## ThMo2Si2C (P4/mmm, #123)
r²SCAN results
net spin moment: 0.00 μB/atom

## LuGe (Cmcm, #63)
r²SCAN results
net spin moment: 0.00 μB/atom

## BaTi2O5 (Pnma, #62)
r²SCAN results
net spin moment: 0.00 μB/atom

## BiZrO4 (P-1, #2)
r²SCAN results
net spin moment: 0.00 μB/atom

## CsCa(NO2)3 (R3, #146)
r²SCAN results
net spin moment: 0.00 μB/atom

## YMoC2 (Pnma, #62)
GGA-PBEsol results
net spin moment: 0.00 μB/atom

## post-perovskite Al2O3
r²SCAN results
net spin moment: 0.00 μB/atom

## Ti8Sb (I4/mmm)
r²SCAN results
net spin moment: 0.00 μB/atom

## Ti8RhCu3 (P4/mmm, #123)
r²SCAN results
net spin moment: 0.00 μB/atom

## SrEr2S4 (Pnma, #62)
HSE06 results
remark: 4f moments left out
net spin moment: 0.00 μB/atom

## Ra3Si4P6 (P21/m)
r²SCAN results
net spin moment: 0.00 μB/atom

## zinc-blende MgSe (F-43m, #216)
r2SCAN+rVV10 results
net spin moment: 0.00 μB/atom

## Y2CoC (Cmcm, #63)
r²SCAN results
remark: the magnetic order is undecided
net spin moment: 0.00 μB/atom

## B20 MnSi (P213)
r²SCAN results
net spin moment: 1.01 μB/atom
observed: saturation moment per atom 0.2 μB (below Curie temperature)

## AgP2 (P21/c)
HSE06 results
net spin moment: 0.00 μB/atom

## Fe3Co5 (Cmmm)
OFR2 results
net spin moment: 2.13 μB/atom